Calculated properties

Crystal	Theory	Remark	Schottky barrier Φ_n [eV]	Schottky barrier Φ_p [eV]
PtTe/single-layer HfSe2	r²SCAN+rVV10 with HSE06 band edges	this method failed a lab check: a barrier's change between two contacts, against spectra	0.265	0.871